Calculated properties

## bare Mo(110) surface, reaction MoO2Cl2 → MoOCl2* + O* at a full inhibitor layer of aniline (bound by aniline → C6H6N* + ½ H2; 2.6 per nm²), 10 Pa gas pressure, 1.54 nm² cell
transition-state theory on r2SCAN+rVV10 results
remark: not checked against measurements; the inhibitors move aside, over an unknown barrier; with estimated vibrations
log10 of the back-reaction rate constant in s⁻¹ at 400 °C: 11.3

## hydroxylated α-Al2O3(0001) surface with 15.3 bridging OH groups per nm², band of the O-H stretch of OH bonded to two Al (one mode per cell) at the reacting site after the step O-H* + O-MoF5* → (O)2MoF4* + HF (earlier: MoF6 binds at O-H and loses F as HF), computational cell 1.4 nm² in area
r2SCAN+rVV10 results
remark: such values missed their lab check in r2SCAN+rVV10; the product may have lower forms
wave number (harmonic): 3821 1/cm
anharmonic frequency (Morse estimate): 3634 1/cm
harmonic vibrational frequency upon H-to-D isotopic substitution: 2781 1/cm

## substrate-free ZrO2 film 4 cation layers thick, cut parallel to the (110) plane of the tetragonal P42/nmc crystal, orientation given for a 3.6 × 3.6 × 5.2 Å bulk cell, top and bottom each with 2 × (O exchanged for 2 F) per 26 Å²
r2SCAN+rVV10 results
remark: not checked against measurements; the film left that phase as it relaxed, and what it became depends on the search
excess stress per surface in the direction of the 5.08 Å cell edge (positive values tensile): -3.39 N/m
excess stress per surface transverse to the 5.08 Å cell edge (positive values tensile): -5.50 N/m
magnitude of the excess shear stress per face along the 5.08 Å cell edge: 0.00 N/m

## 4H-SiC in P63mc, V on Si's site, 4H polytype, quasi-cubic (k) Si site, charge +1, no free-carrier scattering, 1e20 defects/cm³, 300 K, relaxation-time approximation
HSE06 (partly with r2SCAN force constants) + T-matrix and Boltzmann transport results
remark: the same calculation in r2SCAN missed its lab check on dopants that give free carriers; the defect's scattering is probably a little low; from a small supercell, whose images affect the defect strongly
frequency below which phonons carry 50% of the heat: 3.5 THz
phonon MFP at 50% thermal conductivity accumulation: 1200 nm

## a (110) superlattice of perovskite SrTiO3 and LaAlO3, 2 and 2 cation planes in turn, stress-free, space group P2/m, pseudocubic axes a ≤ b, single domain at 0 K and fixed strain
GGA-PBEsol results
remark: the same calculation in r2SCAN+rVV10 missed its lab check; omits the quantum motion that keeps real SrTiO3 non-polar
mean static relative permittivity: 53.1
static dielectric constant along the stacking direction: 51.6
εa(0): 46.8
static κ along the b axis: 46.7
static permittivity εc: 65.8

## gas-phase reaction Co(iPr-amd)2 → Co(iPr-amd)(CH3) + CH3CH(CH3)NCNCH(CH3)CH3, iPr-amd: N,N'-diisopropylacetamidinate
PBE0-D3(BJ) results
remark: not checked against measurements
298 K enthalpy of reaction: 242.3 kJ mol⁻¹
ΔS_reaction (T = 298 K, P = 1 bar): 215 J/(mol K)

## Al(N(CH3)2)3(ads) on RuAl(100) (Al termination)
RPBE//rev-vdW-DF2 results
remark: the same calculation in rev-vdW-DF2 missed its lab check
adsorbate binding energy (negative = attractive): -1.15 eV
energy of formation from Al(s), CH4(g), NH3(g) and H2(g): 5.31 eV

## C at the (11-23)[1-100] symmetric tilt grain boundary in hcp Ru, with 1.21 solute atoms per square nanometre
RPBE results
remark: the same calculation in r2SCAN missed its lab check
E_seg at the most stable site (reference: most stable site in bulk Ru, negative = bound): -1.07 eV

## aqueous cleavage of the Si-O bond of SiF3-OSO2OH (a cluster model of SiO2 in sulfuric acid) by water, microsolvated by 3 additional waters, in pure water, associative channel
PBE0-D3(BJ)/SMD//B3LYP-D4 results
remark: this method missed its lab check
Gibbs free energy change from the separated reactants to the product complex at 25 °C: -79.7 kJ mol⁻¹

## hydroxylated (-111) surface of monoclinic HfO2 with 2.3 terminal and 2.3 bridging OH groups per nm², C atom (bonded to 3 H and Ga; C-Ga 1.97 Å) of intact adsorbed GaMe3, at a coverage of 0.76/nm²
r2SCAN on r2SCAN+rVV10 geometries results
Q_Bader of C (ground state): -0.39 e
q_Bader(C) with the core hole (hole charge included): -1.21 e
increase in the adsorbate's Bader electron population with the core hole (an overestimate of the charge transfer): 0.11

## adlayer of acac on Si-terminated PtSi(011) (axes b < a < c), 1.58 nm² cell, acac: acetylacetonate
rev-vdW-DF2 results
remark: the program warned about an electronic state
work function at a coverage of 2.5 per nm²: 3.25 eV
adsorbate Bader charge, averaged over the adlayer, at 2.5 adsorbates/nm²: -1.31 e

## wurtzite Al0.75Sc0.25N with La on 12.5% of the cation sites, stress-free, one quasi-random Al30Sc12La6N48 cell
r2SCAN+rVV10 results
crystal volume per cation-sublattice site: 24.67 Å³
c/a: 1.539
mean internal coordinate u: 0.3941

## polar o-phase (Pca21) Hf0.5Zr0.5O2 (001) film with 6 layers of metal ions and vacuum on both sides, polarization along the c axis, alternating Hf/Zr layers, OH⁻ added to the positive side and H⁺ to the negative side, 1 of each per 26 Å² surface cell
HSE06 on r2SCAN+rVV10 geometries results
remark: this method missed its lab check; sensitive to the arrangement of H; the k-mesh can miss a band edge
ionization energy from the bulk VBM at the positive polar surface: 7.57 eV
IP (bulk VBM, P⁻ surface): 7.38 eV

## MoS2, primary Mo recoil, 2H polytype, bonded to 6 S, 150-atom cell at 0 K, at r2SCAN+rVV10's lattice, kicked about 3° off the line of one of its bonds, towards that neighbour, 3° from pointing at a bonded neighbour, 130° from the c axis, on a line that passes 0.1 Å from the S atom 2.4 Å ahead, one trajectory after a recoil of 17.2 eV
PBEsol on r2SCAN geometries results
remark: not checked against measurements
trajectory's peak potential energy above that of the defect-free crystal: 14.01 eV

## [Ru(C6H5N3)(H2O)5]²⁺(aq) ⇌ [Ru(C6H4N3)(H2O)5]⁺(aq) + H⁺(aq), ligand, in any protonation state: benzotriazole
ωB97M-V/SMD//B3LYP-D4 with no outer waters and a literature proton hydration energy results
remark: this method missed its lab check; the method's mean absolute error on like measurements is 4.1 log units
pKa (25 °C): 2.4
standard molar Gibbs energy of reaction at 25 °C: 14.0 kJ mol⁻¹

## amorphous-phase InGaZnO4, O atom (bonded to 2 Ga and 1 Zn; 3.11 Å from the defect) at an O vacancy (charge +2; the missing O was bonded to 1 In, 1 Ga and 1 Zn; nearest metals Zn at 2.0 Å, Ga at 2.3 Å, In at 2.5 Å, Ga at 3.1 Å and Ga at 3.3 Å)
LAK on r2SCAN geometries results
remark: such values missed their lab check; a learned potential made the glass
¹⁷O quadrupolar coupling constant C_Q: 5.36 MHz

## SiH3SiH adsorbed on Si-terminated tetragonal WSi2(112)
rev-vdW-DF2 results
Bader net charge Q_ads: 0.17 e
ΔWF on adsorption, 1.24 nm² per adsorbate: -0.02 eV
highest adsorbate normal-mode frequency (harmonic approximation): 2152 1/cm

## Ge in Fd-3m, interstitial Li at the intrinsic stacking fault on (111), charge +1, relative to its lowest site in the bulk
r2SCAN (VASP) results
remark: not checked against measurements; the reference site may not be converged
site energy ΔE for 6-fold Ge coordination, 0.0 Å from the central plane of the planar defect: 0.437 eV
site energy ΔE for 6-fold Ge coordination, 1.6 Å from the central plane of the planar defect: -0.110 eV
site energy ΔE for 2-fold Ge coordination, 1.6 Å from the central plane of the planar defect: 0.416 eV
site energy ΔE for 4-fold Ge coordination, 4.5 Å from the central plane of the planar defect: -0.022 eV
site energy ΔE for 4-fold Ge coordination, 5.3 Å from the central plane of the planar defect: -0.013 eV
site energy ΔE for 6-fold Ge coordination, 13.1 Å from the central plane of the planar defect: 0.481 eV

## wurtzite GaN in P63mc, interstitial O, charge -1, spin 1/2, about Cs symmetry, nucleus: Ga with 1 O at 1.80 Å and 3 N at 1.93 to 1.94 Å, 3.13 Å from the atom with the most spin
HSE results
remark: this charge is never the stable one; the isotropic part lacks core polarization
A_iso(⁶⁹Ga): -33.7 MHz
anisotropic part (A∥ − a_iso)/2 of the ⁶⁹Ga hyperfine interaction: -1.43 MHz

## Si3Ge in the P-4m2 structure with 0.694% substitution of Si by P (dopant density 2.5×10²⁰ cm⁻³), ordered alloy, periodic array of neutral dopants, site beside 4 Si, at the undoped r2SCAN lattice, site symmetry -42m, no spin-orbit coupling
LAK on r2SCAN geometries results
remark: not checked against measurements; another form is close in energy, and other methods may prefer it
VBM energy of the doped crystal relative to the pristine VBM, after alignment at the host cores: -0.014 eV
unfolded weight at the valence band edge Ev: 98 %
P character of the VBM: 0.3 %
energy shift of the bottom of the conduction band on doping, with the cores of the host atoms lined up: -0.016 eV
fraction of spectral weight preserved at the conduction band edge: 100 %
P contribution to the conduction band minimum: 0.5 %

## gas-phase silylation TS for WCl5 + Si2H6 → W(SiH3)Cl4 + SiH3Cl, via the spin-doublet route
ωB97X-D3(BJ) results
imaginary frequency magnitude: 200 1/cm
r(W–H) for the extra bond linking the two reactants: 1.84 angstrom
Mayer bond order of the extra tungsten–hydrogen bond connecting the two reactant fragments: 0.43
net Hirshfeld charge on the first reactant moiety: -0.06 e
excess of spin-up over spin-down electrons on the first reactant's atoms: 0.48

## normal Ga-O bond near the interface of a-Al2O3 on a-InGa3Zn2O8, 0.9 Å into the amorphous InGa3Zn2O8 from interface 2, total charge 0, reaction: Ga-O + H2 → Ga-H + H-O
r²SCAN results
remark: one path at one site in one model; not checked against measurements
barrier for the forward reaction: 0.96 eV
reverse barrier: 0.29 eV
energy difference between final and initial states, E_f − Ei: 0.67 eV

## a-SiO2 with a low mass density, one CO molecule, bottleneck of the migration path in one cell (ring of 10 Si, 10 O), centred 2.86 Å from the nearest unperturbed host atom, with a shortest contact of 2.92 Å between O and O
PBE0-D3(BJ) on r2SCAN+rVV10 geometries results
remark: not checked against measurements; the glass is a bond-switching model
percolation barrier for permeation through the glass, measured from the free gas: -0.17 eV
diffusion energy barrier ΔE_diff (top of the easiest pathway through the glass, with the lowest-energy site as zero): 0.15 eV

## Mg+Ti co-substituted rocksalt GaN (cation-site fractions: 25% Mg, 25% Ti), no applied stress, one SQS realization with cell contents Ga24Mg12Ti12N48
r2SCAN+rVV10 results
effective CN of N: 5.8
average length of bonds to N: 2.113 angstrom